r2SCAN+rVV10 predicts that the reaction tBuCOOH → C5H9O2* + H* (by C-H scission; tBuCOOH = pivalic acid) on bare Cu(111) surface (surface cell area 0.88 nm²) has a Bader charge on the reacting Cu atom in the transition state of 0.17 e, a Bader charge on the reacting C atom in the transition state of -0.19 e and a Bader charge on the reacting H atom in the transition state of -0.12 e.